First-principles data

With r²SCAN on r²SCAN+rVV10 geometries, we obtain for a C atom (bonded to H and 2 C) of intact adsorbed HfCp2Me2 on bare Mo(110) (coverage 0.89 per nm²) (remark: partly dissociated, with a bond stretched by over 18%; at best metastable, as a reacted form is lower) a net Bader charge of the carbon atom in the ground state of -0.06 e, a C Bader charge (core-hole state, incl. hole charge) of -1.25 e and an extra electrons in the adsorbate's Bader volumes with the core hole relative to the ground state (overestimate of charge transfer) of 0.88.
With RPBE//rev-vdW-DF2, we obtain for NbAl₃(110) surface (I4/mmm, tetragonal) (outer planes as cut: Al2/AlNb/Al2/AlNb at depths of 0.0/1.4/2.7/4.1 Å, axes: 3.8 × 3.8 × 8.6 Å) (remark: not checked against measurements) a surface formation energy (at mid-range chemical potentials) of 1.27 J m⁻².
Calculations on Sb on Cd's site in wurtzite CdS (P63mc) with G0W0 from r²SCAN + r²SCAN+rVV10 relaxation energies (remark: a charge may not be stable; an unsure finite-size correction; not converged with the cell's size; not checked against measurements) yield a triple donor level (3+/2+) above Ev of 0.30 eV.
With r²SCAN + T-matrix and Boltzmann transport, we obtain for Ni on C's site in 4H-SiC (P63mc) (4H polytype, quasi-cubic (k) C site, neutral, 1e20 defects/cm³) (remark: this method missed its lab check) a κL (⊥ c, 300 K) of 125 W/(m K) and a phonon thermal conductivity parallel to the c-axis at T = 300 K of 114 W/(m K).
Calculations on gaseous TeCl3 (name: tellurium trichloride) with binary-encounter-Bethe (BEB) theory on Hartree-Fock orbitals with an ωB97M-V threshold (remark: not checked against measurements) yield a maximum of the total ionization cross section σ_ion(E) for electron collisions of 13.6 Å² and a position of the maximum in the electron ionisation cross-section of 67 eV.
Calculations on the gas-phase dissociation GaMe(OEt) → Ga(OEt) + CH3 with PBE0-D3(BJ)//ωB97X-D3(BJ) (remark: not checked against measurements) yield a BDE(0 K) of 0.94 eV.
Calculations on an In atom (bonded to 5 O at 2.04 to 2.19 Å) in low-density non-crystalline InGaZnO₄ (mass density 5.53 g/cm³) (defect-free, melt-quenched sample 5) with HSE06 on r²SCAN geometries (remark: such values missed their lab check, which had only other elements; a learned potential made the glass) yield a nuclear quadrupole interaction constant C_Q(¹¹⁵In) of 193 MHz.
Calculations on a single gas-phase pair of neutral Fe and Se atoms (lowest state identified, atoms colliding head-on, vs. initial relative kinetic energy) with scalar-relativistic LDA (remark: not checked against measurements) yield a minimum internuclear distance at a collision energy of 1000 eV of 0.556 angstrom and a minimum internuclear distance at a collision energy of 3000 eV of 0.3891 angstrom.
With PBEsol, we obtain for the (211) twin boundary in TiSi₂ with the C54 structure (lattice parameters labelled so that a < b < c) (remark: not checked against measurements) a W_sep of 2.75 J m⁻².
With r²SCAN with a full core hole, we obtain for an O atom (neighbours In at 2.11 Å (which has 5 O), In at 2.14 Å (6 O), In at 2.18 Å (6 O), In at 2.31 Å (4 O); 2.59 Å from the defect) at an O vacancy (charge 0; the missing O was bonded to 4 In; nearest metals In at 1.9 Å, In at 2.0 Å, In at 2.6 Å, In at 2.6 Å and In at 3.6 Å) in non-crystalline In–Ga–Zn oxide with [In]:[Ga]:[Zn] = 3:1:1 (remark: such values missed their lab check; a learned potential made the glass) an O K-edge XAS onset shift vs. the same atom in the defect-free structure of -0.11 eV and an O K-edge XANES centroid shift (same atom, with defect minus without) of 0.10 eV.
With ωB97M-V/SMD//B3LYP-D4 with 12 explicit outer waters, we obtain for the aqueous equilibrium [Ni(H2O)6]²⁺ + C5H10NO2S⁻ ⇌ [Ni(C5H10NO2S)(H2O)3]⁺ + 3 H2O (ligand, in any protonation state: L-methioninate) (remark: this method missed its lab check; the method's mean absolute error on like measurements is 1.8 log units) a log₁₀ K_bind (25 °C) of 9.6 and a ΔrG⦵(25 °C) of -55.0 kJ/mol.
With PBE0-D3(BJ)/SMD//B3LYP-D4 with 12 explicit outer waters, we obtain for the solution-phase equilibrium NH₃ + [Cu(NH₃)₂(H₂O)₄]²⁺ ⇌ [Cu(NH₃)₃(H₂O)₂]²⁺ + 2 H₂O (solvent: water) (remark: the same calculation in ωB97M-V/SMD missed its lab check; the method's mean absolute error on like measurements is 2.2 log units) a log₁₀ K_bind (25 °C) of 6.4.
Calculations on an N atom (in C6H18HfN3; bonded to 2 C and Hf; accepting an H bond from O; one of 3 alike) of the adsorbed product of the step O-H* + Hf(NMe2)4 → O-Hf(NMe2)3* + HNMe2 on hydroxylated (111) surface of MgO with a bridging OH coverage of 13.1 nm⁻² (adsorbate coverage of 1.09 per nm²) with PBEsol ΔSCF on r²SCAN+rVV10 geometries (remark: not checked against measurements; the product may have lower forms) yield a N 1s core-level shift with respect to N bound to 2 C and Hf in gas-phase Hf(NMe2)4 of -2.64 eV.
With transition-state theory on optB88-vdW//r²SCAN+rVV10, we obtain for tricarbonyl(trimethylenemethane)ruthenium adsorbed on a full inhibitor layer of pentanenitrile (bound by BuCN → C5H8N* + ½ H2; 2.5 per nm²), less one molecule per cell, on bare Ru(0001) surface (1.57 nm² supercell, gas pressure 10 Pa) (remark: not checked against measurements; with estimated vibrations) a log10 of the equilibrium fractional coverage by the intact molecule at 250 °C, ignoring reactions of 0.0.
Calculations on the transition state of the gas-phase reaction Si(CH3)3(N(CH3)2) + Si(OH)(OSiH3)3 → Si(OH)(CH3)3 + Si(OSiH3)3(N(CH3)2) (singlet path; second reactant: a molecular model of a lone silanol; surface modeled: silica) with ωB97X-D3(BJ) yield a Si-N distance (forming bond) of 1.85 angstrom and a MBO(Si···N) for the bond being formed of 0.80.
Calculations on an I atom (bonded to 2 Ru and Al of the surface) of reacted SiH2I2 (split into SiH (on Ru), H (on Ru), I (on Ru) and I (on Al and Ru)) on pristine RuAl(110) (adsorbate coverage of 1.00 per nm²) with r²SCAN on r²SCAN+rVV10 geometries (remark: other products may be lower) yield a net Bader charge of the iodine atom in the ground state of -0.33 e, an I Bader charge (core-hole state, incl. hole charge) of -0.01 e and an extra electrons in the adsorbate's Bader volumes with the core hole relative to the ground state (overestimate of charge transfer) of 0.78.
Calculations on the reaction [C4H9S]* + Ru(tmm)(CO)3 → [C4H9S]Ru(tmm)(CO)2* + CO (Ru(tmm)(CO)3 = tricarbonyl(trimethylenemethane)ruthenium) at a full inhibitor layer of butanethiol (bound by BuSH + OH* → C4H9S* + H2O; 3.0 per nm²) on monoclinic ZrO₂(1̄11), hydroxylated (4.5 bridging OH per nm²) (supercell area of 1.33 nm²) with ωB97M-V//r²SCAN+rVV10 (remark: not checked against measurements; an unconfirmed saddle) yield an apparent barrier (transition state vs. separated reactants) of 0.84 eV and an activation barrier relative to the adsorbed state of 1.85 eV.
With r²SCAN + T-matrix and Boltzmann transport, we obtain for F on O's site in monoclinic HfO2 (P21/c) (threefold O site, charge -1, no free-carrier scattering, 1e20 defects/cm³, averaged over directions) (remark: this method missed its lab check on dopants that give free carriers; the defect's scattering is probably a little low; the change in the bonds probably reaches beyond the atoms calculated; the host's anharmonic force constants fit less well than usual; sensitive to a small gap between the defect's levels) a κL reduction at 300 K of 14 % and an extra thermal resistivity at T = 300 K of 13 m K/kW.
With PBE0-D3(BJ), we obtain for the gas-phase reaction Al(iPr-amd)3 + H2O → Al(OH)(iPr-amd)2 + HiPr-amd (iPr-amd: N,N'-diisopropylacetamidinato) (remark: not checked against measurements) a ΔH_298K for the reaction of -3.5 kJ/mol and a reaction entropy at 298 K and 1 bar of 91 J/(mol K).
Calculations on the reaction ZnCl(O₂CH)(g) + e⁻ → ZnCl(g) + O₂CH⁻(g) with B2GP-PLYP-D3(BJ)//ωB97X-D3(BJ) (remark: not checked against measurements) yield a thermochemical threshold Eth(0 K) of 0.92 eV.
With rev-vdW-DF2//r²SCAN+rVV10, we obtain for the etch step *OH + *OH → *O + H2O(g) (H2O forming from OH and a neighbouring OH; once the site has reacted with 2 HBr) on pristine (0001) facet of α-Al₂O₃ (in-plane cell area of 1.37 nm²) (remark: not checked against measurements; the initial surface may have a lower form) an energy barrier of 1.40 eV and an overall Ea (max. rise from any state to a later one, incl. desorption) of 2.58 eV.
Calculations on a Zn atom (bonded to 3 O; 3.31 Å from the defect) at interstitial H (charge -1; as a hydroxyl; nearest metals Zn at 2.4 Å, Zn at 2.4 Å, In at 2.7 Å, In at 2.7 Å and Ga at 2.7 Å) in non-crystalline In–Ga–Zn oxide with [In]:[Ga]:[Zn] = 5:1:3 with HSE06 on r²SCAN geometries (remark: such values missed their lab check; a learned potential made the glass; it may ionize in a larger cell; metals trap two of the electrons, and in HSE06 such forms are almost never as stable as charge +1) yield a ⁶⁷Zn NMR quadrupolar coupling parameter C_Q of 54.7 MHz.
With ωB97M-V//ωB97X-D3(BJ), we obtain for gaseous Nb(NtBu)Cl⁻ (quartet, anion of: (tert-butylimido)chloroniobium) (remark: the doublet is spin-contaminated, so the true gap may differ much; a ground state's spin is unsure) an electronic energy of the doublet relative to the quartet of 0.14 eV.
With ωB97M-V with measured sublimation enthalpies and rev-vdW-DF2's formation energy of the solid, we obtain for the reaction Rh(CH2CHCH2)3(g) + 3/2 Al(CH3)2Cl(g) → RhAl(s) + 1/2 AlCl3(g) + 3 CH3CHCH2(g) + 3/2 C2H2(g) + 3/2 H2(g) (remark: this method missed its lab check) a reaction enthalpy at 298 K of 0.10 eV.